Formula & System & Theory & Remark & Result \\
\hline
amorphous SiO$_{2}$ surface with an OH density of 4.1 nm⁻² & etch step (*O)SiF3 + HF(g) + NH3(g) → *OH + NH3(g) + SiF4(g) (HF breaking the last Si-O back bond, with NH3 as the proton's relay; once the site has reacted with 1 HF), bonded neighbors of one Si in the initial state: F (1.56 Å), F (1.57 Å), F (1.57 Å), O (1.59 Å), lateral cell area 1.45 nm² & ωB97M-V//r2SCAN+rVV10 & not checked against measurements; a proton is already shared or passed in the adsorbed state; one patch of a glass that a learned potential made; one site of one small amorphous model; the surface is metastable, as it has a lower form & combined adsorption energy of the two reactant molecules before reaction (negative = exothermic) -1.47 eV \\
hydrogen-terminated germanium (110) with one Ge-H bond per top-layer atom & etch step (*Ge)(*GeH)Ge(OH)2 + H2O(g) + NH3(g) → (*Ge)Ge(OH)3 + *GeH2 + NH3(g) (H2O breaking the Ge-Ge chain bond, with NH3 as the proton's relay; once the site has reacted with 1 H2O), 1.36 nm² supercell & RPBE//r2SCAN+rVV10 & not checked against measurements & combined adsorption energy E$_{ads}$ of both molecules in the pre-reaction complex (negative if favourable) -0.37 eV; relative energy of the separated products (separated reactants = 0) 1.11 eV; energy of the adsorbed products relative to the separated reactants 1.16 eV; energy required to desorb the volatile reaction product -0.05 eV \\
NH$_{2}$/NH-terminated β-Si$_{3}$N$_{4}$(0001) (6.0 NH$_{2}$/nm², 6.0 NH/nm²) & etch step (*N)2(*NH)SiBr + HF(g) + H2O(g) → (*N)2SiBrF···*NH2 + H2O(g) (HF adding across the Si-N back bond (to *NH), with H2O as the proton's relay), 1.50 nm² supercell & RPBE//r2SCAN+rVV10 & not checked against measurements; a proton is already shared or passed in the adsorbed state & combined adsorption energy E$_{ads}$ of both molecules in the pre-reaction complex (negative if favourable) -0.75 eV \\